Computed values

Calculations on the reaction N-SiHCl2* + H → N-SiCl2* + H2 (hydrogen abstraction by a radical; following N-H* + SiHCl3 → N-SiHCl2* + HCl; the grafted Si is bonded to one NH of the surface) on (0001)-oriented beta-Si3N4 with surface concentrations of 6.0 NH2/nm2 and 6.0 NH/nm2 (calculated in a cell of 1.50 square nanometers) with HSE06-D3(BJ)//r2SCAN+rVV10 with a CCSD(T) cluster correction (remark: not checked against measurements; no other adsorption site was searched) yield an E(pre-reaction complex) − E(surface) − E(gas-phase reactant) of 0.01 eV.
With harmonic transition-state theory on optB88-vdW//rev-vdW-DF2, we obtain for the reaction Ru(EtCp)(dmpd)* → Ru(CH3C(CH2)CHC(CH2)CH2)(EtCp)* + H* on Ru(10-15) precovered with 5.9 CO per nm² (1.69 nm² cell, dmpd: 2,4-dimethylpentadienyl) (remark: the same calculation in rev-vdW-DF2 missed its lab check on clean surfaces' barriers; may be too fast, as any rise to the separated fragments isn't counted) a log10 of the forward rate coefficient in s⁻¹ at 200 °C of 6.1, a log10 of the forward rate coefficient in s⁻¹ at 300 °C of 7.4 and a log10 of the forward rate coefficient in s⁻¹ at 400 °C of 8.3.
With DD-PBE0 on HSE06 geometries, we obtain for a scandium-on-hafnium substitution paired with a lanthanum-on-zirconium substitution in HfZrO4 (Pc) (polar orthorhombic phase, Hf and Zr in alternate (001) planes, charge -1, spin 1/2, about C1 symmetry, nucleus: Hf with 7 O at 2.03 to 2.26 Å, 3.98 Å from the atom with the most spin) (remark: this charge is never the stable one) a net unpaired spin inside the atomic Voronoi polyhedron of 0.007 electrons.
With LAK on r2SCAN geometries, we obtain for an In atom (bonded to 6 O; 3.73 Å from the defect) at an O vacancy (charge +2; the missing O was bonded to 1 In and 2 Zn; nearest metals Zn at 2.0 Å, In at 2.0 Å, Zn at 2.1 Å, Ga at 3.5 Å and In at 3.7 Å) in amorphous In-Ga-Zn oxide (In:Ga:Zn = 1:2:1) (remark: such values missed their lab check, which had only other elements; a learned potential made the glass; includes a lasting rearrangement of the glass) a C_Q (e²qQ/h) of ¹¹⁵In of -132 MHz.